Computed values

Calculations on VB₂O₄ [#15] with r²SCAN+U yield a computed band gap of 3.66 eV.
Calculations on Li₂CuSn [#225] with r2SCAN yield a computed band gap of 0.00 eV.
With r2SCAN, we obtain for Th₃UN₆ [#148] a computed least direct gap of 1.68 eV.
Calculations on Sc₂VO₅ [#1] with r2SCAN yield a density of 4.17 g/cm³, an energy above competing phases of 4 meV/atom and a cohesive energy of 6.77 eV/atom.
With r2SCAN, we obtain for the (100) facet of Cu(BF₄)F [#15] a surface energy of 0.19 J/m2.
Calculations on Ag₂HgSiSe₄ [#82] with an optimally tuned hybrid (PBE-based) yield a tuned share of exact exchange at short range of 30.9 % and a spread of the Wannier function that it's tuned on of 2.40 Å².
With r²SCAN+rVV10, we obtain for Hf₃AlC₂ MAX phase a density of 10.71 g/cm³, an energy above competing phases of 2 meV/atom, a cohesive energy of 7.49 eV/atom and a states at Fermi level of 0.22 per eV per atom. Experimentally, it has a density of 10.65 g/cm³ (theoretical density from lattice parameters).
Calculations on Mg₂CdZnSe₄ [#121] (temperature: 300) with Boltzmann equation in the hybrid HSE06 yield a mean lattice thermal conductivity at 300 K by the Boltzmann equation in HSE06 of 7.91 W/(m K), a lattice thermal conductivity in its worst direction at 300 K by the Boltzmann equation in HSE06 of 6.79 W/(m K), a ratio of the best direction's lattice thermal conductivity to the worst's at 300 K by the Boltzmann equation in HSE06 of 1.25, a mean width of the phonons, as a share of their frequency, at 300 K by the Boltzmann equation in HSE06 of 0.86 % and a share of the lattice thermal conductivity that is tunnelling between modes at 300 K by the Boltzmann equation in HSE06 of 1.12 %.
With r2SCAN, we obtain for SrZnPF [#129] a density of 4.64 g/cm³, an energy above competing phases of -8 meV/atom and a cohesive energy of 4.00 eV/atom.
With isotropic Eliashberg theory in r²SCAN, we obtain for Ti₈C₃N₄ [#166] (spin-orbit: if heavy) a superconducting temperature by isotropic Eliashberg theory of 0.0 K.
With r²SCANh, we obtain for Ag2ZnGeTe4 [I-4] a volume of 30.4 Å³/atom.
With r2SCAN, we obtain for the (101) surface of L10 TiGa [P4/mmm] a surface energy of 1.71 J/m2.
With HSE06, we obtain for SnSe₃ [#11] a computed band gap of 0.00 eV.
Calculations on the (10-1) surface of Ag2CdSnSe2S2 [C2] with r2SCAN yield a surface energy of 0.44 J/m2.
With Boltzmann equation in the hybrid HSE06, we obtain for HfNbO₄ [#109] a share of the lattice thermal conductivity that is tunnelling between modes at 300 K by the Boltzmann equation in HSE06 of 5.13 % and a mean width of the phonons, as a share of their frequency, at 300 K by the Boltzmann equation in HSE06 of 1.94 %.
Calculations on TlBrCl [#42] with HSEsol yield a computed band gap of 2.98 eV.
With r2SCAN, we obtain for Al2CS [I-42d] an energy of formation of -0.72 eV/atom.
With r²SCAN with independent particles and HSE06's gap, we obtain for Cd₄BeS₅ [#82] (gap: HSE06, wavelength: 589, thickness: 30) a spread of the onset of absorption between polarisations of 0.02 eV, an absorption coefficient at 589 nm of 0.00 per μm, a limiting solar efficiency of a film 30 nm thick of 2.25 % and an electronic permittivity by independent particles of 5.28.
With r2SCAN, we obtain for Y₂CF₂ [#164] a shear modulus of 75 GPa and a Young's modulus of 187 GPa.
Calculations on Ga₄SnO₈ [#12] with r2SCAN yield a lattice thermal conductivity in its best direction at 300 K by the Boltzmann equation in r2SCAN of 20.32 W/(m K).
With HSE06, we obtain for BiNb₂O₆F [#74] a complexity factor of the electrons in HSE06 of 0.9, an electron mass in HSE06, in the lightest direction of 0.66 mₑ, an electron mass in HSE06, in the heaviest direction of 1.27 mₑ, a least vertical distance from the electrons' band to the next, near its edge, in HSE06 of 0.28 eV, an assured complexity factor of the electrons in HSE06 of 0.9 and an assured density-of-states mass of the electrons in HSE06 of 0.80 mₑ.
Calculations on wurtzite magnesium telluride [#186] (temperature: 300) with r2SCAN yield a lattice thermal conductivity along c at 300 K by the Boltzmann equation in r2SCAN of 18.45 W/(m K).
With DD-RSH-CAM with spin-orbit coupling, we obtain for MgHgZn₂Se₄ [#121] a computed excess of the least direct gap over the band gap by DD-RSH-CAM of 0.00 eV.
With r2SCAN, we obtain for Ga₇BN₈ [#8] an electronic permittivity of 5.44, a lowest optical vibration at Γ of 144 cm⁻¹, a highest vibration at Γ, with the longitudinal shift of 836 cm⁻¹ and a mean frequency of the polar vibrations of 521 cm⁻¹.